PBEsol+DMFT run on monoclinic potassium chromium sulfide (KCr5S8) in No. 12, neutral vacancy on the sulfur sublattice (V_S) (site 1 of 4), supercell size: 28 atoms (remark: not the ground state) finished: maximum dynamically screened moment of a d shell in the paramagnetic state = 3.593 Bohr magnetons, largest instantaneous d-shell magnetic moment = 3.758 Bohr magnetons